Calculations on Li$_2$CrF$_4$ (space group C2/m) with r²SCAN+U yield a D$_{calc}$ of 2.95 g/cm^3 and an energy relative to competing phases of 57 meV per atom. With r²SCAN+rVV10, we obtain for BaIn$_2$O$_4$ (space group P2$_1$/c) a D$_{calc}$ of 6.99 g/cm^3, an energy relative to competing phases of 25 meV per atom and a cohesive energy of 4.92 eV atom⁻¹. Calculations on Cu$_5$Sc$_3$Se$_7$ (space group P3) with r²SCAN+rVV10 yield a D$_{calc}$ of 5.71 g/cm^3, an energy relative to competing phases of 36 meV per atom and a cohesive energy of 4.51 eV atom⁻¹. With r2SCAN, we obtain for BaMo$_3$S$_3$ (space group P6$_3$/m) a D$_{calc}$ of 5.97 g/cm^3, an energy relative to competing phases of 71 meV per atom, a cohesive energy of 5.05 eV atom⁻¹ and a DOS at the Fermi level of 0.31 per eV per atom. With r2SCAN, we obtain for W2IrB2 (space group Pnnm) a D$_{calc}$ of 17.18 g/cm^3, an energy relative to competing phases of 55 meV per atom, a cohesive energy of 7.41 eV atom⁻¹ and a DOS at the Fermi level of 0.39 per eV per atom. Calculations on Ta2Ge (space group Pnma) with r2SCAN yield a D$_{calc}$ of 14.26 g/cm^3, an energy relative to competing phases of 6 meV per atom, a cohesive energy of 6.98 eV atom⁻¹ and a DOS at the Fermi level of 0.33 per eV per atom. With r2SCAN, we obtain for ReRuOs (space group Cmcm) a D$_{calc}$ of 18.83 g/cm^3, an energy relative to competing phases of -3 meV per atom, a cohesive energy of 7.42 eV atom⁻¹ and a DOS at the Fermi level of 0.61 per eV per atom. Calculations on orthorhombic Cs2SrCdBiAs (space group Pmc2_1, no. 26) with r²SCAN+rVV10 yield a D$_{calc}$ of 5.84 g/cm^3, an energy relative to competing phases of 55 meV per atom and a cohesive energy of 2.46 eV atom⁻¹. Calculations on Hf$_3$VB$_8$ (space group P6/mmm) with r2SCAN yield a D$_{calc}$ of 9.96 g/cm^3, an energy relative to competing phases of 28 meV per atom, a cohesive energy of 7.08 eV atom⁻¹ and a DOS at the Fermi level of 0.22 per eV per atom. With r²SCAN+D4, we obtain for silicon monoselenide (SiSe) (space group Cmc2$_1$) a D$_{calc}$ of 3.98 g/cm^3 and an energy relative to competing phases of 413 meV per atom. With r2SCAN, we obtain for LiGaTi$_2$O$_6$ (space group C2/m) a D$_{calc}$ of 4.39 g/cm^3 and a cohesive energy of 5.84 eV atom⁻¹. Calculations on CeN (space group P63mc) with r2SCAN yield a D$_{calc}$ of 6.50 g/cm^3, an energy relative to competing phases of 175 meV per atom and a cohesive energy of 5.91 eV atom⁻¹. As measured, CeN (Fm-3m) has a cohesive energy of 293 kcal/mol, or 6.35 eV per atom (six-coordinate structure). As measured, CeN (cubic, Fm-3m) has a density of 7.89 g/cm³ (298 K). With r2SCAN, we obtain for CrSiP$_2$ON$_5$ (space group Cm) a D$_{calc}$ of 4.28 g/cm^3, an energy relative to competing phases of 45 meV per atom and a cohesive energy of 5.13 eV atom⁻¹. Calculations on Hf2Nb2Te (space group P4/nmm) with r²SCAN+rVV10 yield a D$_{calc}$ of 10.21 g/cm^3, an energy relative to competing phases of 72 meV per atom, a cohesive energy of 6.17 eV atom⁻¹ and a DOS at the Fermi level of 0.74 per eV per atom. With r²SCAN+rVV10, we obtain for KMg2BiSe (space group P21/c) a D$_{calc}$ of 4.12 g/cm^3, an energy relative to competing phases of 35 meV per atom and a cohesive energy of 2.89 eV atom⁻¹. Calculations on M-LiTa$_3$O$_8$ with r2SCAN yield a D$_{calc}$ of 8.18 g/cm^3, an energy relative to competing phases of -10 meV per atom and a cohesive energy of 7.05 eV atom⁻¹. With r2SCAN, we obtain for Ti$_3$NbC$_3$N (space group Pm$\bar{3}$m) a D$_{calc}$ of 5.78 g/cm^3, a cohesive energy of 7.17 eV atom⁻¹ and a DOS at the Fermi level of 0.306 per eV per atom. With r2SCAN, we obtain for Ta$_3$V$_5$N$_{10}$ (space group Cmcm) a D$_{calc}$ of 8.75 g/cm^3, an energy relative to competing phases of 99 meV per atom, a cohesive energy of 6.50 eV atom⁻¹ and a DOS at the Fermi level of 0.03 per eV per atom. Calculations on CsFeF$_6$ (space group R$\bar{3}$) with r²SCAN+U yield a D$_{calc}$ of 3.77 g/cm^3 and an energy relative to competing phases of -73 meV per atom. With PBEsol, we obtain for In$_3$Sn (space group Pm$\bar{3}$m) a D$_{calc}$ of 7.45 g/cm^3, an energy relative to competing phases of 11 meV per atom and a DOS at the Fermi level of 0.49 per eV per atom. With r2SCAN, we obtain for HfTa13C7 (space group P3) a D$_{calc}$ of 14.82 g/cm^3, an energy relative to competing phases of 6 meV per atom, a cohesive energy of 8.47 eV atom⁻¹ and a DOS at the Fermi level of 0.14 per eV per atom. With r2SCAN, we obtain for zircon-type yttrium orthovanadate a D$_{calc}$ of 4.24 g/cm^3, an energy relative to competing phases of -200 meV per atom and a cohesive energy of 6.65 eV atom⁻¹. Measurements on it find a density of 4.23 g/cm³ (single crystal, 300 K). With r2SCAN, we obtain for Li$_3$MgHf$_{12}$N$_{16}$ (space group Immm) a D$_{calc}$ of 11.20 g/cm^3, an energy relative to competing phases of 6 meV per atom, a cohesive energy of 6.80 eV atom⁻¹ and a DOS at the Fermi level of 0.16 per eV per atom. With r²SCAN+rVV10, we obtain for BiInN$_2$ (space group Pnma) a D$_{calc}$ of 8.59 g/cm^3, an energy relative to competing phases of 303 meV per atom and a cohesive energy of 3.48 eV atom⁻¹. With r²SCAN+U, we obtain for Bi$_4$TaV$_3$O$_{16}$ (space group P2) a D$_{calc}$ of 7.34 g/cm^3 and an energy relative to competing phases of 31 meV per atom. Calculations on Ti3TaFe2NiIrAs4 (space group Pmm2) with r2SCAN yield a D$_{calc}$ of 8.89 g/cm^3, an energy relative to competing phases of 39 meV per atom and a cohesive energy of 5.23 eV atom⁻¹. With r²SCAN+U, we obtain for CuScO$_3$ (space group R3c) a D$_{calc}$ of 4.97 g/cm^3 and an energy relative to competing phases of 130 meV per atom. With r2SCAN, we obtain for PdIn2GeS4 (space group P1) a D$_{calc}$ of 5.09 g/cm^3, an energy relative to competing phases of 91 meV per atom and a cohesive energy of 3.65 eV atom⁻¹. Calculations on Pb$_4$SnSe$_5$ (space group I4/m) with r²SCAN+rVV10 yield a D$_{calc}$ of 7.81 g/cm^3, an energy relative to competing phases of 12 meV per atom and a cohesive energy of 3.56 eV atom⁻¹. Calculations on Sc$_4$GeS$_3$ (space group I4/mmm) with r2SCAN yield a D$_{calc}$ of 3.90 g/cm^3, an energy relative to competing phases of -6 meV per atom, a cohesive energy of 5.46 eV atom⁻¹ and a DOS at the Fermi level of 0.37 per eV per atom. Calculations on HgGa2Te2 (space group P-6m2) with r2SCAN yield a D$_{calc}$ of 6.00 g/cm^3, an energy relative to competing phases of 40 meV per atom and a cohesive energy of 2.45 eV atom⁻¹. Calculations on Gd2Y2O4TeCl2 (space group I4/mmm) with r2SCAN yield a D$_{calc}$ of 6.26 g/cm^3, an energy relative to competing phases of 12 meV per atom and a cohesive energy of 6.27 eV atom⁻¹.